Calculated properties

compound; symmetry; theory; remark; energy of mixing from SrBiO3 and CaBiO3 in the R-3 structure [meV/atom]
strontium calcium bismuth oxide SrCaBi2O6; R3, #146; DFT-LDA; doubtful: it includes the strain energy of another functional's geometry; 4.050